DFT results

crystal & space group & functional & V/N [Å^3/atom] \\
\hline
Sn3TeSe2 & Immm & r²SCAN+rVV10 & 28.5 \\
GaZn2ZrHf & Amm2 & r2SCAN & 17.3 \\
Co3Zr3Ge3H2 & P-62m & r2SCAN & 12.9 \\
Zn11PtSr & C2/m & r2SCAN & 16.0 \\